r²SCAN run on GaAl4Cr2V5O18 (space group No. 2), (001) slab (remark: on (001), next to Ga and O) finished: energy of H2's fragments side by side in r2SCAN = -0.57 eV
r²SCAN run on Ta2V4O9 (space group No. 165), (0001) slab (remark: on (0001), next to V) finished: energy of H2's fragments side by side in r2SCAN = 0.36 eV
r²SCAN run on YPtSb (space group No. 216), (100) slab (remark: on (100), next to Pt) finished: energy of H2's fragments side by side in r2SCAN = -0.85 eV
r²SCAN run on ZrTi2GeSi5 (space group No. 63), (010) slab (remark: on (010), next to Ge) finished: energy of H2's fragments side by side in r2SCAN = -0.15 eV
r²SCAN run on HfCdB (space group No. 164), (0001) slab (remark: on (0001), next to Cd and Hf) finished: energy of H2's fragments side by side in r2SCAN = -0.56 eV
r²SCAN run on NiCu8P3 (space group P63), (0001) surface (remark: on the first side of (0001), next to Cu and Ni) finished: energy of H2's fragments side by side in r2SCAN = 0.32 eV
r²SCAN run on AlTa4Te4 (space group No. 55), (100) slab (remark: on (100), nearest to Ta) finished: energy of H2's fragments side by side in r2SCAN = 0.93 eV
r²SCAN run on BiCoS (space group No. 198), (100) slab (remark: on (100), next to Bi and Co) finished: energy of H2's fragments side by side in r2SCAN = 0.21 eV